Simulation summary

formula  symmetry  functional  refractive index at 589 nm with excitons
Ba3 O8 Sr3 Ti1  C2/m, monoclinic  HSE06+BSE  2.053
KLaHf2O6  C2/m  HSE06+BSE  1.882
In2Si2O7  C2/m  HSE06+BSE  1.897
Ba5SrTiO8  Immm  HSE06+BSE  2.087